| crystal | symmetry | functional | R at λ = 450 nm [%] | R at λ = 550 nm [%] | R at λ = 633 nm [%] | R at λ = 650 nm [%] |
|---|---|---|---|---|---|---|
| Ba2RhCu3Sb4 | P-4m2 | r2SCAN meta-GGA | 42 | 38 | 47 | 50 |
| Hf<sub>3</sub>TaZn<sub>2</sub> | No. 123 | r2SCAN meta-GGA | 50 | 51 | 52 | 52 |
| LaYMgAg | No. 216 | r2SCAN meta-GGA | 47 | 47 | 50 | 54 |
| CaCoZnP | No. 129 | r2SCAN meta-GGA | 51 | 54 | 60 | 61 |
| SrNi<sub>3</sub>Zn<sub>2</sub> | No. 191 | r2SCAN meta-GGA | 42 | 56 | 63 | 64 |
| Sc<sub>5</sub>Mg<sub>2</sub>Ag<sub>2</sub>Zn | No. 127 | r2SCAN meta-GGA | 52 | 56 | 57 | 57 |
| Y3GaC | Imma | r2SCAN meta-GGA | 48 | 41 | 47 | 48 |
| MgRhCuAu | Pmmm | r2SCAN meta-GGA | 51 | 54 | 59 | 60 |